First-principles data

DFT (PBEsol) run on SrRuTeO₆ (P312, No. 149), (0001) in-plane biaxial strain of -2.25%, no out-of-plane cell relaxation (remark: doubtful: the gap is so narrow that the bands may be crossed or inverted) finished: theoretical electronic band gap = 0.0 eV
v2-sregTM run on Ge2Sn4Se5Te (P3m1) finished: theoretical electronic band gap = 0.4 eV